transition-state theory on r2SCAN+rVV10 predicts that the reaction GaCl3 → GaCl2* + Cl* at a full inhibitor layer of butanethiol (bound by BuSH → C4H9S* + ½ H2; 5.9 per nm²), less one molecule per cell, on bare molybdenum(110) (at a gas pressure of 10 Pa, in a 1.54 nm² simulation cell) (remark: not checked against measurements; from a constrained structure, not a true saddle; other bonds change too; the inhibitors move aside, over an unknown barrier; the top may be a constrained point on the way into the layer; with estimated vibrations) has a log10 of net reaction events per site per second at 150 °C, disregarding competing reactions of 4.1, a log10 of net reaction events per site per second at 250 °C, disregarding competing reactions of 3.6 and a log10 of net reaction events per site per second at 350 °C, disregarding competing reactions of 3.1.